DFT results

compound & case & method & remark & Ca dopant segregation energy referenced to the mid-film position, negative for favorable segregation [eV per Ca] \\
\hline
a free-standing (-111) film of 6 cation layers cut from monoclinic (P21/c) Hf0.5Zr0.5O2 & Hf and Zr in alternate planes, bare, doped with 1 Ca for Hf and 1 O vacancy per 44 Å² cell, dopants in the second cation layer & LDA on r2SCAN+rVV10 geometries & the same calculation in r2SCAN+rVV10 missed its lab check; includes a move of the O vacancy to the surface & -1.074 \\